Computed values

crystal, space group, method, bulk modulus [GPa]
rhombohedral AgYNa₂Br₆, "R3, No. 146", MACE-MPA-0 (machine-learned potential), 11
Mg2Pt5Cu, I4/mmm, PBEsol, 197
HgZn4SeTe4, R3m, Stillinger-Weber (force field), 54
monoclinic PdCo₄Pt, "P2/m, No. 10", PBEsol, 237
orthorhombic ZrIBr₂, "Ama2, No. 40", rVV10, 18
TiCuGaAl, Pmmm, HSE06, 124
orthorhombic Sn₃PbTe₂Se₂, "Cmmm, No. 65", PBEsol, 50
orthorhombic ordered W₀.₇₅Mo₀.₂₅C, "Pmm2, No. 25", PBEsol, 400
monoclinic Al₄ScLuS₈, "C2/m, No. 12", r2SCAN, 82
K2NaAuO, P4/mmm, PBEsol, 24
monoclinic ordered SnS₀.₂Se₀.₈, "C2/m, No. 12", PET-MAD-S 1.6 (machine-learned potential), 51
Sc3Ga2Al2N7, R-3m, PBEsol, 227
rhombohedral Au₂PtBa₃Sb₃, "R32, No. 155", PET-OMat-S (machine-learned potential), 50
trigonal BaNa₂S₂, "P3̄m1, No. 164", PBEsol, 37
rhombohedral RhKS₂, "R3̄m, No. 166", PET-MAD-S 1.6 (machine-learned potential), 72
orthorhombic Al₆FeMn₃, "Amm2, No. 38", PET-OMat-S (machine-learned potential), 117